N-site C at the (11-21) twin boundary in TaN (WC structure type), substituting on the most open N site, one solute atom per 0.66 nm² | DFT (r2SCAN) (remark: not checked against measurements) | segregation energy from a substitutional site in bulk TaN (negative if bound): -0.08 eV